Computed values

Np3AgLi4Se8 (R-3m, no. 166) by r2SCAN → partial DOS of Ag 4d states at EF per eV and Ag atom 0.19, partial DOS of Np 6d states at EF per eV and Np atom 0.042, partial DOS of Np 5f states at EF per eV and Np atom 0.66, partial DOS of Se 4p states at EF per eV and Se atom 0.16